{"compound": "NbMnGe", "space_group": "P6̄2m", "system": "(101̄0) surface, d_slab = 11.0 Å", "method": "DFT (r2SCAN)", "remark": "doubtful", "work function [eV]": 3.96}
{"compound": "TaWSe₂Te₂", "space_group": "P3m1", "system": "I substituting for Te (next to 3 W), 25% I doping", "method": "rev-vdW-DF2", "lattice constant a [Å]": 3.490, "lattice constant c [Å]": 13.57, "mean distance from the doped site to its 3 nearest neighbours [Å]": 2.852, "change in volume per atom [%]": -0.065}